{"formula": "the aqueous cleavage of the Si-H bond of Si(OH)-H on an edge of a ten-atom cage cut from silicon and capped with H, as on a (100) face (a cluster model of silicon) by F⁻ with NH4⁺", "case": "3 further explicit waters, etchant at 1 mol/L, its parts already together, associative path", "xc": "ωB97M-V/C-PCM//B3LYP-D4", "remark": "this method missed its lab check; the vibrations don't confirm a saddle", "G_rel of the 1st TS (forming Si–F bond, 25 °C, zero at separated reactants) [kJ/mol]": 44.8}
{"formula": "F⁻-induced Si–O bond scission in the SiO2 model cluster SiF3-OSi(OH)3 in water", "case": "2 extra explicit H2O, [etchant] = 1 M, associative pathway", "xc": "ωB97M-V/C-PCM//B3LYP-D4", "remark": "this method missed its lab check; no saddle was found, so a constrained structure stands in for it", "G_rel of the 1st TS (forming Si–F bond, 25 °C, zero at separated reactants) [kJ/mol]": -0.4}